With AM05, we obtain for Sr<sub>2</sub>Ni<sub>2</sub>SnSi<sub>3</sub> (Cm, no. 8) (remark: doubtful: it includes the strain energy of another functional's geometry) an energy of mixing from SrNiSi2 and SrNiSn2 in the Cmcm structure of 27.39 meV/atom.
Calculations on SrNiSnSi (Pm, no. 6) with SOGGA11 (remark: doubtful: it includes the strain energy of another functional's geometry) yield an energy of mixing from SrNiSi2 and SrNiSn2 in the Cmcm structure of 48.45 meV/atom.